First-principles data

When bulk TiSi2 (face-centred orthorhombic, Fddd) is measured, the band gap is 0 eV (a metal, no gap). According to WC, the (0001) surface of C40 TiSi2 (P6222) (8.7 Å film) has a calculated band gap of 0.00 eV.

According to hybrid DFT (HSE06), a neutral silicon vacancy defect (Vac_Si) in Ti₂PdSi₂ (P4/mbm) (30-atom cell, chemical potentials of the pure elements) (remark: doubtful: it includes the strain energy of another functional's geometry) has a formation energy of 2.82 eV.

According to DFT (r2SCAN), AuAgCu₂ (Pmmm) has a volume of 14.5 Å³ per atom.

According to DFT (PBEsol), a neutral iridium vacancy defect (Vac_Ir) in IrRh₇ (Fm-3m) (cell size N_atoms = 32) has a density of states within about 0.4 eV of the Fermi level of 1.289 states/eV per atom.

At the DFT (PBEsol) level, a neutral rhodium vacancy defect (Vac_Rh) in Mg₃RhAg (Cmcm) (cell size N_atoms = 30) shows a density of states within about 0.4 eV of the Fermi level of 0.387 states/eV per atom.

According to MS1, a neutral chromium vacancy defect (Vac_Cr) in ZrCr₂Al₄ (I4/mmm) (cell size N_atoms = 28) (remark: doubtful: the cells may differ in a second way, such as a distortion that only some of them made, so their differences needn't come from the stated change) has a density of states within about 0.4 eV of the Fermi level of 0.523 states/eV per atom.

At the DFT (r2SCAN) level, BaMgAu2Cd (C2) shows a mean distance from Cd to its 4 nearest neighbours of 2.867 Å.

According to DFT (r2SCAN), the (11-20) face of SnTe (P6₃/mmc) (10.8 Å slab) has a surface energy of 0.31 J/m².

According to r2SCAN+D4, the (110) face of Al₂SiS (I-42d) (3.9 Å slab) has an electron affinity of 3.70 eV.

According to DFT (PBEsol), the (100) face of W₂Co (I4/mcm) (11.8 Å slab) has a density of states within about 0.2 eV of the Fermi level of 0.980 states/eV per atom.

At the DFT (PBEsol) level, RbSbS₂ (P-1) shows a formation energy of -0.74 eV per atom.

According to DFT (PBEsol), La substituting for Sr (14-fold site) in Sr5Bi3 (P63/mcm) (1 in 20) has a substitution energy of 0.35 eV.

At the r2SCAN+D3(BJ) level, hafnium substituting for nickel (Hf_Ni) in O1-NiO₂ (P-3m1) (sublattice concentration 1/9) shows a lattice constant a of 2.822 Å, a mean distance from the doped site to its 6 nearest neighbours of 2.057 Å and a change in volume per atom of 6.058 %.

According to PBEsol+DMFT, MnPt2Pd6 (C2/m) (remark: not the ground state) has a largest lasting moment of a d shell in the paramagnet of 4.064 μB and a largest instantaneous moment of a d shell of 4.149 μB.

According to MACE-MPA-0 (machine-learned potential), a neutral tellurium vacancy defect (Vac_Te) (site 1 of 2) in Y₈SiBi₃Te₄ (R-3m) (32-atom cell, chemical potentials of the pure elements) has a formation energy of 3.51 eV.

According to MACE-MPA-0 (machine-learned potential), LaPrLi₂In₁₀ (I4/mmm) has a bulk modulus of 37 GPa.